First-principles data

r²SCAN run on O6 V2 Zr1 (Cm, #8), all spins aligned parallel finished: net magnetization = 0.22 Bohr magnetons per atom
LDA run on RuNi2Ga (P4/mmm) (remark: doubtful) finished: net magnetization = 0.00 Bohr magnetons per atom
r²SCAN run on Al7 Co2 Ni3 Pt2 (P4/mmm, #123), +2% isotropic strain within the (001) plane (remark: doubtful: the cells may be in different spin or electronic states, so their differences needn't come from the stated change) finished: net magnetization = 0.09 Bohr magnetons per atom
HSE06 run on FeCoPd4Pt10 (C2/m) finished: net magnetization = 0.64 Bohr magnetons per atom
PBEsol+SOC run on Au2 U1 (Cmcm, #63) finished: net magnetization = 0.69 Bohr magnetons per atom
r²SCAN+rVV10 run on Co2 Ga2 S5 (P6₃/mmc, #194), at the lattice parameters of Fe₂Ga₂S₅ finished: net magnetization = 0.22 Bohr magnetons per atom
PBEsol+SOC run on Fe2 Si1 Zn1 (P4/mmm, #123), +1.5% [001] uniaxial strain finished: net magnetization = 0.34 Bohr magnetons per atom
PBEsol run on C4 Si3 V1 (R3m, #160), at the lattice parameters of NbSi₃C₄ finished: net magnetization = 0.10 Bohr magnetons per atom